## phosphorus interstitial in the subsurface region of Mo(100), P in its lowest-energy position at 2.15–4.3 Å depth, 1.3 atoms nm⁻²
rev-vdW-DF2 results
remark: this method missed its lab check on pure metals
P absorption energy E$_{abs}$ referenced to gas-phase PH$_{3}$ − 3/2 H$_{2}$ (negative values are exothermic): 3.07 eV
relative energy vs. surface P: 6.47 eV

## monoclinic HfO$_{2}$ (No. 14), nearest-neighbor H$_{i}$–S$_{O}$ pair, charge 0, spin 1/2, on the O site with 3 Hf at a mean 2.08 Å, about C1 symmetry, nucleus: S with 1 H at 1.84 Å and 3 Hf at 2.39 to 2.57 Å, part of the defect, 1.84 Å from the atom with the most spin
HSE06 results
remark: this charge is never the stable one; the isotropic part lacks core polarization
³³S hfcc a$_{iso}$: 20.0 MHz
anisotropic ³³S hyperfine parameter b (A∥ = a + 2b): 33.1 MHz

## β-Si$_{3}$N$_{4}$(0001) functionalized with NH$_{2}$ at 6.0/nm² and NH at 6.0/nm², band of the wag of NH2 bonded to Hf and Si (the 3rd highest in wavenumber of 3 such; one mode per cell) at the reacting site before the step N-H* + N-HfCl3* → (N)2HfCl2* + HCl (earlier: HfCl4 binds at N-H and loses Cl as HCl), simulation cell of 1.5 nm²
rev-vdW-DF2 results
remark: not checked against measurements; less sure, as it couples to atoms that were held
IR band intensity per simulation cell (electric field along the surface normal): 12 km/mol

## Br-covered Si(001)-2×1, neutral Te atom on Si's site, surface supercell of 2.36 nm²
r2SCAN+rVV10 results
remark: this method missed its lab check
ΔE$_{seg}$ (L9 → L1, surface layer), <0 favourable: -1.10 eV
segregation energy to the 2nd atomic layer from the 9th (negative = energetically favored): -0.47 eV
ΔE$_{seg}$ (L9 → L3, trough site between dimer rows), <0 favourable: -0.03 eV
energy of the atom in the fourth layer between the dimer rows relative to the ninth layer: -0.13 eV
segregation energy from the ninth to the fourth atomic layer (under a dimer row), negative if favourable: 0.02 eV
segregation energy to the 6th atomic layer from the 9th (negative = energetically favored): 0.02 eV

## Ce-doped ZnO (P63mc, 2.78% of Zn sites substituted, 1.2×10²¹ cm⁻³), neutral dopants repeated periodically, r2SCAN lattice constants of the undoped host, site symmetry m (C$_{s}$), SOC neglected
TASK on r2SCAN geometries results
remark: the same calculation in HSE06 missed its lab check; another form is close in energy, and other methods may prefer it
calculated energy gap change due to doping, between the band edges of host character: 0.000 eV

## SiC (No. 216), uniaxial strain ε$_{zz}$, z ⊥ (111), ε$_{xx}$ = ε$_{yy}$ = ε$_{xy}$ = 0
r²SCAN results
ΔV/V$_{0}$ at 16.5% tensile strain: 16.5 %
ΔV/V$_{0}$ at 18% tensile strain: 18.0 %

## Si(100)-(2×1) slab with one OH at the same end of every dimer in a row and one H at the opposite end, O atom (in O2S; bonded to S, and to Si of the surface; one of 2 alike) of reacted SO2 (inserted into a surface Si-Si bond), areal coverage of 0.85 per square nanometer
PBEsol ΔSCF on r2SCAN+rVV10 geometries results
remark: its lab check passed, but had no case like this; the surface is metastable, as it has a lower form; other products may be lower
BE(O 1s) relative to E$_{vac}$ of the surface prior to adsorption (single-line experimental calibration): 536.66 eV

## a-SiO$_{2}$ (4.1 OH/nm²), band of the Si-O stretch of OH bonded to Si (mixed with the Si-O stretch of O bonded to Hf and Si; the higher in wavenumber of 2 such; one mode per cell) at the reacting site after the step O-H* + O-HfI3* → (O)2HfI2* + HI (earlier: HfI4 binds at O-H and loses I as HI), simulation cell of 1.5 nm²
r2SCAN+rVV10 results
remark: such values missed their lab check in r2SCAN+rVV10; one small patch, and a learned potential made the glass; the product may have lower forms
harmonic frequency: 1023 cm^-1